- FeMn2Sn (F-43m): MS-B86bl density of states within about 0.2 eV of the Fermi level 1.074 states/eV per atom, mean Fermi velocity 2.499 10⁵ m/s, spin polarisation near the Fermi level -50.60 %, largest spin moment on one atom 3.490 μB
- NbHf3C4 (Pmmm): HISS density of states within about 0.2 eV of the Fermi level 0.155 states/eV per atom